gas-phase dissociative ionization e⁻ + SnMe3(SMe) → SnMe2(SMe) + CH3⁺ + 2 e⁻ by r2SCAN-D4//ωB97X-D3(BJ) (remark: not checked against measurements) -> thermochemical threshold Eth(0 K) 12.72 eV
neutral loss of NH2 on electron ionization of gaseous Si(NH2)4 (products: Si(NH2)3⁺ + NH2 + 2 e⁻) by r2SCAN-D4//ωB97X-D3(BJ) (remark: not checked against measurements) -> thermochemical threshold Eth(0 K) 10.00 eV
the gas-phase dissociative ionization e⁻ + nPrSH → C2H5⁺ + CH2SH + 2 e⁻, parent molecule: 1-propanethiol by B2GP-PLYP-D3(BJ)//ωB97X-D3(BJ) (remark: not checked against measurements) -> thermochemical threshold Eth(0 K) 11.49 eV
gas-phase dissociative ionization e⁻ + CuCp(OH2) → CuCp⁺ + H2O + 2 e⁻ by ωB97M-V//ωB97X-D3(BJ) (remark: not checked against measurements) -> thermochemical threshold Eth(0 K) 8.35 eV
the gas-phase dissociative ionization e⁻ + S(OH) → S + OH⁺ + 2 e⁻ by ωB97M-V//ωB97X-D3(BJ) (remark: not checked against measurements) -> thermochemical threshold Eth(0 K) 16.35 eV
gas-phase ion-pair formation e⁻ + SiCpH3 → SiH3⁺ + Cp⁻ + e⁻ by r2SCAN-D4//ωB97X-D3(BJ) (remark: not checked against measurements) -> thermochemical threshold Eth(0 K) 9.36 eV
dissociative (e,2e) reaction of gas-phase GeCl2(OH2) leading to neutral GeCl(OH2) and the Cl⁺ ion by CCSD(T)//ωB97X-D3(BJ) (remark: not checked against measurements) -> thermochemical threshold Eth(0 K) 17.05 eV
gas-phase ion-pair formation e⁻ + GaMe2(O2CH) → GaMe2⁺ + O2CH⁻ + e⁻ by PBE0-D3(BJ)//ωB97X-D3(BJ) (remark: not checked against measurements) -> thermochemical threshold Eth(0 K) 7.45 eV
gas-phase dissociative ionization e⁻ + TiCpCl2 → TiCpCl⁺ + Cl + 2 e⁻ by PBE0-D3(BJ)//ωB97X-D3(BJ) (remark: not checked against measurements) -> thermochemical threshold Eth(0 K) 11.15 eV
the gas-phase dissociative ionization e⁻ + SiHFClBr → SiHFCl⁺ + Br + 2 e⁻ by r2SCAN-D4//ωB97X-D3(BJ) (remark: not checked against measurements) -> thermochemical threshold Eth(0 K) 12.21 eV
the gas-phase dissociative electron attachment e⁻ + BH2(NCO) → BH(NCO)⁻ + H by B2GP-PLYP-D3(BJ)//ωB97X-D3(BJ) (remark: not checked against measurements; a ground state's spin is unsure) -> thermochemical threshold Eth(0 K) 3.77 eV
electron-induced fragmentation of a free Zn(CF3) molecule into a singly charged zinc cation, neutral CF3 and 2 outgoing electrons by PBE0-D3(BJ)//ωB97X-D3(BJ) (remark: not checked against measurements) -> thermochemical threshold Eth(0 K) 9.98 eV